When a Zn atom (with a share of the trapped electrons; neighbours O at 2.02, 2.07 and 2.17 Å; nearest metal Zn at 2.40 Å; 3.74 Å from the defect) at interstitial H (charge -1; as a hydroxyl; nearest metals Ga at 2.4 Å, Ga at 2.5 Å, Zn at 2.8 Å, Ga at 2.8 Å and Zn at 3.3 Å) in a-Ga-Zn-O (cation ratio Ga:Zn = 1:2) is calculated with r2SCAN (remark: such values missed their lab check; a learned potential made the glass; it may ionize in a larger cell; metals trap two of the electrons, and in HSE06 such forms are almost never as stable as charge +1; includes a lasting rearrangement of the glass; the sign means little, as η is near 1), the electric quadrupole interaction constant C_Q(⁶⁷Zn) is 16.8 MHz and the quadrupole asymmetry parameter η is 0.89.